At the r²SCAN+rVV10 level, hydroxylated monoclinic HfO2(001), with 7.6 bridging OH per nm², after adsorbing 3.8 HF per nm² (1.05 nm² cell) (remark: from a provisional projection) shows a mean H-O ICOHP for added H bonded to 1 O of -9.21 eV and a mean H-O bond order (ICOBI) for added H bonded to 1 O of 0.78.